Simulation summary

* InGaPAs (R3m), +1% biaxial strain in the (0001) plane, other dimensions held: DFT-PBE E_strain 2.103 meV atom⁻¹, average in-plane stress (tensile positive) 1.395 GPa
* GeO₂ (I-4m2), +1% isotropic strain within the (100) plane: DFT (LDA) E_strain 0.466 meV atom⁻¹, average in-plane stress (tensile positive) 0.392 GPa
* Ni₄AgCuSn₂ (R-3m), +1.5% isotropic strain within the (10-10) plane: MACE-MPA-0 (machine-learned potential) E_strain 2.522 meV atom⁻¹, average in-plane stress (tensile positive) 1.974 GPa
* B2 RuSi, under +3.6% shear between [001] and [110]: DFT-PBE E_strain 2.873 meV atom⁻¹, shear stress 2.300 GPa
* HgZn₃Te₄ (P3m1), +3% biaxial strain in (11-20), no Poisson relaxation: Stillinger-Weber (force field) E_strain 18.55 meV atom⁻¹, average in-plane stress (tensile positive) 3.237 GPa
* NbRuCuAl (Pmmm), +2.4% isotropic strain within the (001) plane: MACE-MPA-0 (machine-learned potential) (remark: doubtful: it relaxed to a cell whose proportions differ from the given one's by over 8%) E_strain 18.95 meV atom⁻¹, average in-plane stress (tensile positive) 8.057 GPa
* Sc₂GaAlO₆ (Cm), uniaxial [100] strain of +1.5%, laterally clamped: SevenNet-0 (machine-learned potential) E_strain 1.592 meV atom⁻¹, uniaxial stress σ (positive in tension) 2.979 GPa
* GeSiO₄ (P2₁), -3.6% isotropic strain within the (100) plane: DFT-PBE E_strain 7.214 meV atom⁻¹, average in-plane stress (tensile positive) -1.975 GPa
* SnSiGe₂ (P3m1), uniaxial [11-20] strain of +3%, laterally clamped: PET-OMat-S (machine-learned potential) E_strain 6.974 meV atom⁻¹, uniaxial stress σ (positive in tension) 2.841 GPa
* In₄P₂AsSb (Pmm2), uniaxial strain ε = +2.25% along [010]: r2SCAN+rVV10 E_strain 3.339 meV atom⁻¹, uniaxial stress σ (positive in tension) 1.696 GPa
* Mg4As2O9 (P-3c1), -3.6% biaxial strain in the (0001) plane, other dimensions held: HSE06+D3(BJ) (remark: doubtful: it includes the strain energy of another functional's geometry) E_strain -16.98 meV atom⁻¹
* Fe₈Co₅Ni₃ (P2/m), -1.6% isotropic strain within the (001) plane: EAM (force field) (remark: doubtful: it relaxed to a cell whose proportions differ from the given one's by over 8%) E_strain 2.783 meV atom⁻¹, average in-plane stress (tensile positive) -2.397 GPa
* Ti4HgPbC2 (P-6m2), -1% biaxial strain in the (11-20) plane: MACE-MPA-0 (machine-learned potential) E_strain 2.544 meV atom⁻¹, average in-plane stress (tensile positive) -2.678 GPa
* AlB₇N₈ (Cmm2), uniaxial [100] strain of -1.5%, laterally clamped: GFN1-xTB (tight binding) E_strain 4.848 meV atom⁻¹, uniaxial stress σ (positive in tension) -10.30 GPa
* GeSi₇ (P-43m), -0.75% isotropic strain within the (001) plane: DFT (LDA) E_strain 1.136 meV atom⁻¹, average in-plane stress (tensile positive) -1.250 GPa
* MnP-type NiSi (Pnma), +1.2% isotropic strain within the (100) plane: PET-OMAD-S (machine-learned potential) E_strain 2.149 meV atom⁻¹, average in-plane stress (tensile positive) 2.447 GPa
* Zn₂SSe (P-4m2), +2% isotropic strain within the (001) plane: Stillinger-Weber (force field) E_strain 5.302 meV atom⁻¹, average in-plane stress (tensile positive) 1.960 GPa
* TaNbO₅ (Cm), -0.75% isotropic strain within the (001) plane: PET-MAD-S 1.6 (machine-learned potential) E_strain 1.081 meV atom⁻¹, average in-plane stress (tensile positive) -1.317 GPa
* Sr₂In₂AlPb (P3m1), uniaxial strain ε = +1.2% along [1-100]: PET-MAD-S 1.6 (machine-learned potential) (remark: doubtful: it relaxed to a cell whose proportions differ from the given one's by over 8%) E_strain 0.664 meV atom⁻¹, uniaxial stress σ (positive in tension) 0.514 GPa
* HfNb₂TiC₄ (C2/m), -1.5% isotropic strain within the (100) plane: MACE-MPA-0 (machine-learned potential) E_strain 9.184 meV atom⁻¹, average in-plane stress (tensile positive) -8.800 GPa
* BiSb₃S₆, ultrathin sheet, uniaxial strain of +2% in the sheet plane, transverse to the shortest primitive vector: PET-MAD-S 1.6 (machine-learned potential) E_strain 0.553 meV atom⁻¹, 2D uniaxial stress σ (positive in tension) 0.206 N/m
* InGa₃AlSb₅ (R3m), -1% isotropic strain within the (0001) plane: DFT-PBE E_strain 2.084 meV atom⁻¹, average in-plane stress (tensile positive) -1.021 GPa
* WB4 (Immm), -0.75% biaxial strain in the (001) plane: MACE-MPA-0 (machine-learned potential) E_strain 1.208 meV atom⁻¹, average in-plane stress (tensile positive) -3.013 GPa
* Ta₂NbVO₁₀ (Pm), uniaxial strain ε = +3% along [100]: MACE-MPA-0 (machine-learned potential) E_strain 4.915 meV atom⁻¹, uniaxial stress σ (positive in tension) 3.295 GPa